## IrZr8Ni3N8Se8 (space group R-3m)
DFT-r2SCAN results
remark: the magnetic order is undecided
magnetic moment: 0.19 μ_B/atom

## Hf26N35 (space group C2/m), (001)-oriented surface
DFT-r2SCAN results
work function Φ: 5.33 eV

## Np2Te3 (space group Pnma)
r2SCAN+rVV10 results
cell volume per atom: 31.9 Å³ per atom

## In8NiMg2 (space group P4/mmm), (001)-oriented surface, spin-paired calculation
DFT-r2SCAN results
work function Φ: 4.06 eV

## InAgMg (space group F-43m), (210)-oriented surface
DFT-r2SCAN results
surface energy σ: 0.73 J m-2

## Ba10CuB5N12 (space group P4/mmm), (001) surface
DFT-r2SCAN results
remark: may be polar
surface energy σ: 0.64 J m-2

## Cu3PO4 (space group P-3m1)
DFT-HSE06 results
computed Eg^dir: 2.39 eV

## Ga3F8 (space group C2/c)
DD-r2SCANH with spin-orbit coupling results
DD-r²SCANH Eg(min. direct) − Eg(fundamental): 0.00 eV